At the DFT (r2SCAN) level, C interstitial near the nitrided SiO$_2$/4H-SiC interface on the polar (0001) and (000-1) faces (5.6 Å into the amorphous SiO2 from interface 2, the C face, (000-1), of 4H-SiC against nitrided SiO2, bonded to 2 O + 1 Si at charge +2, bonded to 1 O + 2 Si at charge -2) (remark: one site in one model; a metastable level in HSE06; includes a wider rearrangement of the stack; the same calculation in HSE06 missed its lab check) shows a thermodynamic charge-state transition energy (+1/0) measured from the valence band top of 4H-SiC of 0.29 eV.